{"compound": "KAgTa2Si4O14", "space_group": "Pc", "method": "HSEsol", "calculated minimum direct band gap [eV]": 5.41, "calculated band-gap energy (incl. SOC) [eV]": 5.30, "calculated density [g/cm3]": 4.70, "energy above the convex hull of competing phases [meV per atom]": 15}